Computed values

Calculations on Rh in Fm-3m with r2SCAN+D4 yield a lattice constant a of 3.788 Å. When it is measured, a = 3.804 Å (fcc).
Calculations on rock-salt YbP with HSE06+D3 yield a formation energy of -1.47 eV per atom.